Compound; Symmetry; Case; Theory; Remark; Result
an O vacancy with added N near the interface of amorphous HfO2 on amorphous SiO2; -; 5.5 Å into the amorphous HfO2 from interface 1; r2SCAN; "one site in one model; a lower structure may be missing; not checked against measurements"; "reaction energy for defect passivation using N₂ molecules as source or sink of atoms, Fermi level at the middle of the amorphous HfO₂ band gap (exothermic negative) 0.23 eV; energy change on passivation from NH₃, evolving 3/2 H₂, with the Fermi level at midgap of amorphous HfO₂ (exothermic < 0) 1.22 eV"
hydroxylated monoclinic HfO2(-111), with 2.3 terminal OH and 2.3 bridging OH per nm²; -; band of the O-H stretch of OH bonded to Hf (one mode per cell) at the reacting site before the step O-H* + TaCl5 → O-TaCl4* + HCl, 1.3 nm² cell; PBEsol; "not checked against measurements; rough, from few k-points"; infrared intensity per cell, sum of the two in-plane polarizations 10 km/mol
the reaction SiH3N(CH3)2* → SiH2N(CH3)2* + H* on Si-terminated Mo3Si(110) precovered with 16.3 O per nm²; -; 1.35 nm² cell; rev-vdW-DF2; "the surface itself rearranges; counts from the reactant's rearranged layer; the top may be too high, as its layer is in a higher form than the reactant's; the search may have missed a lower arrangement of the layer; may include a further rebuilding of the surface"; "length of the breaking Si-H bond in the transition state 1.92 Å; absolute value of the transition-state imaginary frequency, frozen slab 564 1/cm; net Bader charge of the adsorbate at the transition state -0.39 e; zero-point vibrational energy correction to the forward reaction barrier -0.13 eV"
trigonal Ni₂Al₃; P3̄m1, No. 164; La-for-Ni substitution, rich limits set by the pure elements or spontaneous vacancies, ignoring other compounds; r2SCAN; not checked against measurements; "defect formation energy of dissolved La, Ni-rich chemical potentials, bulk La reference 3.14 eV; defect formation energy of dissolved La, Al-rich chemical potentials, bulk La reference 1.54 eV"